Computed values

Calculations on the reaction Si-H* + MoCp2H2 → Si-MoH2(C5H5)* + CpH (MoCp2H2 = bis(cyclopentadienyl)dihydridomolybdenum) on Si(100) (2×1) reconstructed surface with every dimer atom capped by one H (simulation cell cross-section 1.18 nm²) with optB88-vdW//r2SCAN+rVV10 (remark: r2SCAN+rVV10 missed its lab check on barriers; a higher saddle may lie on the way; a lower path may exist) yield an activation barrier (from the adsorbed state) of 1.49 eV and a transition-state energy (relative to the separated reactants) of 0.84 eV.